crystal & symmetry & case & method & result \\
\hline
Al₂TeSe & R3m & - & PBE+D3(BJ) & D_calc 3.942 g/cm³; mean nearest-neighbour distance 2.549 Å; lattice parameter a 3.903 Å; average nearest-neighbor distance at the 4-coordinate Al site 2.565 Å \\
Pb6SnSe7 & R-3 & - & DFT-PBE & compression modulus 47 GPa \\
TiHfN₂ & P-6m2 & - & PET-OMat-S (machine-learned potential) & C44 86.22 GPa; Poisson's ratio from the Hill-averaged bulk and shear moduli 0.267; polycrystalline longitudinal elastic wave velocity vl 6.570 km/s; shear sound speed (polycrystalline) 3.702 km/s; Debye temperature from elastic constants 551.6 K \\
HgTi3 & Pm-3m & - & PBE+SOC & average DOS within approximately ±0.2 eV of the Fermi level 1.241 states/eV per atom \\
NbTa₃C₄ & R-3m & +1.5% (0001) biaxial strain & PET-MAD-S 1.6 (machine-learned potential) & V/N 11.3 Å3/atom \\
Al₂B₃N₃P₂ & Cm & - & DFT-PBE & theoretical Eg (direct) 1.565 eV \\
In₃B₂P₂As₃ & R3m & - & DFT-r2SCAN & D_calc 5.083 g/cm³; mean nearest-neighbour distance 2.281 Å; lattice parameter a 3.892 Å; unit-cell parameter c 48.78 Å; average nearest-neighbor distance at the 4-coordinate B site 2.252 Å \\
PdCo3GeSi3 & R3 & +2% biaxial strain in the (0001) plane, other dimensions held & DFT-PBE & average DOS within approximately ±0.2 eV of the Fermi level 0.451 states/eV per atom; total energy per atom referenced to zero strain 10.57 meV per atom; half-trace of the in-plane stress tensor (compression negative) 6.400 GPa \\